tetragonal BaCu$_{2}$Sb$_{2}$ (P4/nmm, No. 129) | OFR2 | average volume per atom: 22.9 Å^3/atom
YPd (Cmcm) | HSE06 | average volume per atom: 22.5 Å^3/atom
LaYPd2 (Pm) | r²SCAN | average volume per atom: 23.9 Å^3/atom
LaRu2SiAs (I4mm) | r²SCAN | average volume per atom: 18.2 Å^3/atom